First-principles data

1. Y₃Rh (Pnma): PBEsol density of states within about 0.4 eV of the Fermi energy 1.081 states/eV per atom